Computed values

Formula, Space group, Method, Result
Al2 K1 Na1 Se4, P4/mcc, r²SCAN+rVV10, lowest optical phonon frequency 60 cm^-1; highest phonon frequency at Γ with the non-analytical term correction 436 cm^-1; vibrational frequency of sodium moving in phase with its own copies 110 cm^-1
Ni1 P2 Rb2, Cmcm, r²SCAN+rVV10, lowest optical phonon frequency 59 cm^-1; highest phonon frequency at Γ with the non-analytical term correction 504 cm^-1
2H-WS2, P63/mmc, r²SCAN+rVV10, lowest optical phonon frequency 25 cm^-1; highest phonon frequency at Γ with the non-analytical term correction 442 cm^-1
hexagonal BaCl2, -, r²SCAN+rVV10, lowest optical phonon frequency 47 cm^-1; highest phonon frequency 231 cm^-1